Simulation summary

the reaction Ni(CO)4* → Ni(CO)3* + CO* on Ni/Si-terminated NiSi(111) precovered with 2.6 N(CH3)2 per nm², 1.16 nm² cell | harmonic transition-state theory on optB88-vdW//rev-vdW-DF2 (remark: the same calculation in rev-vdW-DF2 missed its lab check on clean surfaces' barriers; the layer rearranges into a higher form than its reference, and a lower one may exist; any barrier to entering the layer is left out; may be too fast, as any rise to the separated fragments isn't counted) | common logarithm of the reaction probability per surface collision from the gas phase at 300 °C, layer blocking not included -5.6
Si [Fd-3m, No. 227], Cr replacing Si at a full screw dislocation, Burgers vector 1/2⟨110⟩, line along ⟨110⟩, core structure: glide set, reconstructed with a double period, one defect per 15.4 Å of line | HSE06 on r2SCAN geometries (remark: not checked against measurements) | lowest-formation-energy charge state in the dislocation core, EF at midgap -1 e | most stable charge state in the bulk with the Fermi level at mid-gap 0.00 e | core-site defect level (0/-1) above bulk Ev 0.33 eV | 0/-1 charge-state transition energy in the bulk crystal, away from the dislocation, referenced to the bulk valence band edge 0.88 eV
Nb_Ni in FM Ni(111) (site depth 4.0 Å) | RPBE on rescaled rev-vdW-DF2 geometries (remark: the same calculation in rev-vdW-DF2 missed its lab check on pure metals) | substitution energy of Nb for Ni relative to solid Nb and ferromagnetic bulk Ni -0.67 eV
amorphous Ta2O5 with a surface OH density of 4.7 nm⁻², Hf atom (in C6H16HfN2; bonded to 2 N, and to 3 O of the surface) of the adsorbed product of the step O-H* + O-Hf(NEtMe)3* → (O)2Hf(NEtMe)2* + HNEtMe (earlier: Hf(NEtMe)4 binds at O-H and loses NEtMe as HNEtMe), coverage = 0.79/nm2 | r2SCAN ΔSCF on r2SCAN+rVV10 geometries (remark: not checked against measurements; one small patch, and a learned potential made the glass; the surface is metastable, as it has a lower form; the product may have lower forms; less sure for a transition metal in a compound) | ΔBE(Hf 4f7/2) vs. Hf bonded to 4 N in Hf(NEtMe)4(g) 0.28 eV | initial-state part of the Hf 4f7/2 binding-energy shift relative to Hf bonded to 4 N in gaseous Hf(NEtMe)4 0.96 eV | final-state part of the Hf 4f7/2 CLS vs. Hf bonded to 4 N in gas-phase TEMAH -0.68 eV